{"compound": "AgAlZr2O6", "space_group": "No. 123", "method": "DFT-PBEsol", "theoretical energy band gap [eV]": 0.0}
{"compound": "Cd4Hg2S3Se3", "space_group": "No. 156", "method": "Stillinger-Weber (force field)", "Hill shear modulus [GPa]": 30.35, "VRH Young's modulus [GPa]": 77.46, "C11 [GPa]": 100.8, "C12 [GPa]": 38.21, "C13 [GPa]": 34.06, "C33 [GPa]": 104.3}
{"compound": "InBAsSb", "space_group": "Pmm2", "system": "-1% biaxial strain in the (001) plane", "method": "PET-MAD-S 1.6 (machine-learned potential)", "remark": "doubtful: it relaxed to a cell whose proportions differ from the given one's by over 8%", "strain energy Es [meV/atom]": 1.329, "direction-averaged in-plane stress σip (positive for tension) [GPa]": -0.946}
{"compound": "La2Mg3Cd5", "space_group": "No. 38", "method": "MS2", "remark": "doubtful: it includes the strain energy of another functional's geometry", "formation energy per atom [eV atom⁻¹]": -0.2}
{"compound": "HfZrCN", "space_group": "No. 11", "method": "DFT-PBEsol", "volumetric mass density [g/cm³]": 10.19, "mean nearest-neighbour distance [Å]": 2.278}
{"compound": "YScInN3", "space_group": "No. 63", "method": "SevenNet-0+D3(BJ) (machine-learned potential)", "polycrystalline shear wave velocity [km s⁻¹]": 3.739, "Debye temperature from elastic constants [K]": 529.2}
{"compound": "ZnGeS3", "space_group": "R3m", "method": "PBE+D3(BJ)", "formation energy per atom [eV atom⁻¹]": -0.4}
{"compound": "GeSi4C5", "space_group": "No. 160", "method": "DFT-r2SCAN", "density of states within about 0.2 eV of the Fermi energy [states/eV per atom]": 0.156}
{"compound": "Zn2SnGeO6", "space_group": "No. 146", "system": "+1.5% (0001) biaxial strain", "method": "SevenNet-l3i5 (machine-learned potential)", "cell volume per atom [Å³ per atom]": 11}
{"compound": "Cu2InAl3", "space_group": "No. 42", "method": "AM05", "cell volume per atom [Å³ per atom]": 16}
{"compound": "SiC3", "space_group": "P-4m2", "system": "+1.5% biaxial strain in the (001) plane", "method": "DFT-PBEsol", "static k value": 9}
{"compound": "Ba2LiScO4", "space_group": "No. 123", "system": "under biaxial strain of +1% in the (001) plane, other dimensions fixed", "method": "rigid-ion Morse (force field)", "strain energy Es [meV/atom]": 2.051, "direction-averaged in-plane stress σip (positive for tension) [GPa]": 1.761}